* B2 rhodium aluminide in Pm3̄m, substitutional Mo on the Al site, 1 in 16: HSE06 hybrid DFT mean density of states in a window of roughly ±0.4 eV centred on EF 0.274 states/eV per atom, spin polarization near the Fermi level 18.78 %, largest local spin magnetic moment μ_spin 1.729 μ_B
* TaWMo4Al2 in R-3m: HSE06 hybrid DFT mean density of states in a window of roughly ±0.4 eV centred on EF 0.776 states/eV per atom